DFT results

crystal, symmetry, theory, result
CoRh₂Te₄, Fd3̄m, GGA-PBE, magnetic moment 0.10 Bohr magnetons per atom
ScHf₂TiN₅, Cm, "an optimally tuned hybrid (PBE-based, with a spin-orbit correction)", min. direct gap minus E_g (optimally tuned hybrid DFT) 0.27 eV